Simulation summary

r²SCAN predicts that Sn2Co2Ti [Pmmn] has a Sn 5p electron count per atom (filled states) of 2.9 and a centroid of the occupied Sn 5p PDOS (EF = 0) of -3.64 eV.

r²SCAN gives PdPb2LiO6 [P21/c] an average Li Bader charge of 0.91 e, an average Pb Bader charge of 1.88 e, an average Pd Bader charge of 1.51 e and an average O Bader charge of -1.03 e.

r2SCAN+U predicts that CrH2P3O10 [P21/c] has an O 2p electron count per atom (filled states) of 5.0 and an occupied O 2p band center relative to the valence band maximum of -3.95 eV.

r²SCAN predicts that Sn8PdLa4 [Pmm2] has a Fermi-level density of states g(EF) in the presence of SOC of 0.38 per eV per atom.

r²SCAN predicts that Sr2Zn2Si [C2/m] has a worst-axis resistivity scaling figure of merit ρ0 × λ of 57.4 ×10⁻¹⁶ Ω m².

r²SCAN predicts that ScNiLa2S5 [Cmc21] has a Pugh's ratio B/G of 2.04, a vl of 5.35 km/s, a vt of 2.91 km/s, a Debye velocity of 3.25 km/s, a Debye temperature of 351 K and a minimum lattice thermal conductivity of 0.82 W/(m K).

r2SCAN+U predicts that MoTiBa2O6 [I4/mmm] has a hole effective mass in the ab plane of 5.2 m_e and a hole effective mass along c of 2.8 m_e.

r2SCAN+rVV10 predicts that C6H6BFO2 [P21/c] has an average C Bader charge of -0.05 e, an average H Bader charge of 0.26 e, an average B Bader charge of 2.30 e, an average O Bader charge of -1.44 e and an average F Bader charge of -0.70 e.

HSE gives PuLaKBr6 [P-31c] a calculated energy gap of 1.53 eV.

r²SCAN predicts that Sn4PtPd3Sr2 [P-4m2] has a NN Pd–Sn separation of 2.67 Å, a NN Pt–Sn separation of 2.67 Å and a NN Sr–Pd separation of 3.52 Å.

r²SCAN gives AgMg5Y [Cmcm] an average Y Bader charge of 1.41 e, an average Mg Bader charge of 0.39 e and an average Ag Bader charge of -3.36 e.

r²SCAN predicts that La6Mg5In [Cmmm] has an incompressibility of 36 GPa.

r²SCAN gives Al3RhSc4 [P4/mmm] an optical reflectivity R at 450 nm of 49 %, an optical reflectivity R at 550 nm of 58 %, an optical reflectivity R at 633 nm of 60 % and an optical reflectivity R at 650 nm of 60 %.

r²SCAN predicts that Ba2La3Si7 [P-62m] has a principal EFG component Vzz at the Ba site of -1.17 ×10²¹ V/m², an electric field gradient asymmetry η at the barium nucleus of 0.00, a magnitude of the Ba quadrupole coupling constant of 6.66 MHz, a highest pure quadrupole resonance frequency of barium of 3.33 MHz, a principal EFG component Vzz at the La site of -2.01 ×10²¹ V/m² and an electric field gradient asymmetry η at the lanthanum nucleus of 0.43.

r²SCAN predicts that Al3GaEu [I4mm] has a volume-normalised absorption cross-section of a small spherical particle in water over 400–700 nm of 10 μm²/μm³ and a volume-normalised absorption cross-section of a small spherical particle in water over 700–1350 nm of 4.9 μm²/μm³.

r2SCAN+U gives CuFeIrO6 [P-31c] a Fermi-level density of states g(EF) in the presence of SOC of 0.45 per eV per atom.

r²SCAN predicts that Sr4NaF10 [C2/m] has a magnetization of 0.050 T.

r2SCAN+rVV10 shifted to the HSE06 gap gives K3Ag3Bi2 [R-3m] a calculated excess of the optical onset over the energy gap of 0.03 eV, a direct absorption onset at α = 10 μm⁻¹ of 2.01 eV, a direct-transition absorption coefficient α(589 nm) of 18 per μm and an ideal PCE at 0.5 μm absorber thickness (direct transitions only) of 31.0 %.

r²SCAN predicts that YSc3Zn8 [P3m1] has an E_form of -0.38 eV/atom.

HSE gives Tl4USe4 [C2/m] a calculated energy gap of 1.71 eV.

r2SCAN+rVV10 predicts that Ba2ScNpS6 [P21/c] has a S 3p electron count per atom (filled states) of 4.8 and an occupied S 3p band center relative to the valence band maximum of -1.95 eV.

r²SCAN gives Ru3Gd2Ge5 [Ibam] a stiffness coefficient c44 of 91.0 GPa, a stiffness coefficient c55 of 58.7 GPa and a stiffness coefficient c66 of 73.2 GPa.

r2SCAN+rVV10 gives NbFrCl6 [C2/c] a me* of 4.90 m_e.

r²SCAN predicts that ordered LiMg0.5Zn0.5PdGa [P-4m2] has a V/N of 14.4 Å3/atom.

r²SCAN predicts that Cr2MnSe4 [C2/m] has a NN Cr–Se separation of 2.51 Å and a NN Mn–Se separation of 2.65 Å.

r²SCAN predicts that TaAlGe [F222] has an E_form of -0.26 eV/atom.

r²SCAN gives AlSc5 [P4/mmm] an unscreened Drude ħω_p of 2.28 eV, a minimum unscreened plasma energy over polarizations of 1.12 eV, a lowest plasmon energy of 13.33 eV, a plasmonic quality factor −ε1/ε2 at 633 nm of 0.09, a solar-weighted absorptance of an optically thick sample of 45 % and a T_vis of a 10 nm film of 32 %.

r2SCAN+rVV10 gives RaHI [P4/nmm] an electron DOS effective mass of 0.48 m_e, an effective density of states in the conduction band at 300 K of 8.3e+18 cm^-3, an energy separation to the next conduction band of 0.91 eV, an effective hole mass of 0.86 m_e, a hole density-of-states effective mass of 0.89 m_e and a VB effective density of states at 300 K of 2.1e+19 cm^-3.

r²SCAN predicts that SrLi2K2F7 [C2/m] has a NN Li–F separation of 1.87 Å, a NN Sr–F separation of 2.48 Å and a NN K–F separation of 2.63 Å.

r²SCAN predicts that Pa2BaRb2O7 [I4/mmm] has a hole effective mass in the ab plane of 3.1 m_e and a hole effective mass along c of 5.8 m_e.

r²SCAN predicts that CoVHf [Amm2] has an E_form of -0.20 eV/atom.

r2SCAN+rVV10 shifted to the HSE06 gap predicts that SnGe3Te4 [Pmn21] has an index of refraction along a at a wavelength of 589 nm of 2.86, a nb(589 nm) of 5.54 and a nc(589 nm) of 5.94.